Within PBEsol, Zr7Cr [Cmmm] is found to have a bulk modulus of 101 GPa.